DFT results

ordered Cd0.8Hg0.2Se (R3m, no. 160), (11-20)-oriented surface, 4.3 Å thick film by HSEsol => electron affinity 3.74 eV
ordered Mg0.2Cd0.4Zn0.4S (Cm, no. 8), (010)-oriented surface, 7.9 Å thick film by GAM => electron affinity 3.69 eV
Al2Ga2NP3 (P3m1, no. 156), (11-20)-oriented surface, 7.3 Å thick film by SCAN+rVV10 => electron affinity 3.76 eV
ordered In0.8Ga0.2P0.8Sb0.2 (Imm2, no. 44), (010)-oriented surface, 8.4 Å thick film by DFT (LDA) => electron affinity 4.30 eV
SnTeS4 (P2/m, no. 10), ultrathin sheet, layer count 4 by r2SCAN+D3(BJ)-ATM => electron affinity 5.16 eV
RbBa2TaO5 (Immm), (100) surface, 6.1 Å film by HSE03 => electron affinity 1.23 eV
AlCl3 (R-3, no. 148), ultrathin sheet, layer count 2 by HSE06+D3 => electron affinity 1.85 eV
BiSr4Br5 (C2/m, no. 12), (100)-oriented surface, 9.2 Å thick film by HISS+SOC => electron affinity 1.60 eV
SrB2C2, thin (100)-oriented layer, t_film ≈ 8 Å, surface ∥ parent {110}_tet by hybrid DFT (HSE06) => electron affinity 3.23 eV
SiAsS, neutral As vacancy in a sheet, 36-atom cell by HSE12s => electron affinity 4.77 eV
CaHe2ZrF6 (Fm-3m, no. 225), (110)-oriented surface, 12.1 Å thick film by DFT-PBEsol => electron affinity 2.98 eV
Pb2Sn2SeTe3 (C2/m), (010) surface, 4.4 Å film by hybrid DFT (HSE06) => electron affinity 3.44 eV
Pt3Se4Te2, ultrathin sheet by DFT (LDA) (remark: doubtful) => electron affinity 4.24 eV
BiAgBa (P-6m2, no. 187), (11-20)-oriented surface, 9.7 Å thick film by hybrid DFT (HSE06) => electron affinity 2.96 eV
CdO (Pm-3n, no. 223), (110)-oriented surface, 8.8 Å thick film by N12 => electron affinity 4.42 eV
CoPSe (P213), (001) surface, 11.0 Å film by r2SCAN+rVV10 => electron affinity 4.92 eV
Zr4SnSe10, sheet by r2SCAN+rVV10+SOC => electron affinity 5.42 eV
GeS2 (Fdd2), (010) surface, 20.7 Å film by DFT-PBEsol => electron affinity 4.50 eV
SiP, ultrathin sheet by DFT (r2SCAN) => electron affinity 4.16 eV
ordered Ga0.25Al0.75As0.25Sb0.75 (P3m1, no. 156), (11-20)-oriented surface, 6.4 Å thick film by r2SCAN-L => electron affinity 4.42 eV
Ga2S3, sheet by r2SCAN+rVV10 => electron affinity 4.59 eV
CdF2 (P42/mnm, no. 136), (110)-oriented surface, 14.5 Å thick film by r2SCAN+SOC => electron affinity 5.30 eV [experimental value: CdF2 (fluorite, Fm-3m): electron affinity 4 eV (single crystal, photoemission yield)]
RbSb (P212121, no. 19), (001)-oriented surface, 6.4 Å thick film by hybrid DFT (HSE06) => electron affinity 1.17 eV
Bi2SeO6 (Ccce, no. 68), (110)-oriented surface, 5.3 Å thick film by r2SCAN+D3(BJ)-ATM => electron affinity 3.03 eV
ordered Mg0.8Cd0.2Te (R3m, no. 160), (11-20)-oriented surface, 9.1 Å thick film by vdW-DF-C09 => electron affinity 3.36 eV
InClBr2 (C2), sheet, 1 layer by HSE06+D3 => electron affinity 3.84 eV
MnSrF6 (R-3m, no. 166), (11-20)-oriented surface, 3.6 Å thick film by HISS => electron affinity 5.09 eV
Pb3S2Br2 (C2/m, no. 12), (001)-oriented surface, 7.6 Å thick film by MS-PBEl => electron affinity 3.57 eV
Ba4PI5 (C2/m, no. 12), (010)-oriented surface, 9.7 Å thick film by HSE12s => electron affinity 1.99 eV
RbScTe2 (P63/mmc), (11-20) surface, 8.5 Å film by GAM => electron affinity 2.85 eV
Cs2MgI4 (I4/mmm), (100) surface, 8.7 Å film by DFT (r2SCAN) => electron affinity 2.19 eV
BaSe2S (P-421m, no. 113), (100)-oriented surface, 7.1 Å thick film by DFT (r2SCAN) => electron affinity 3.85 eV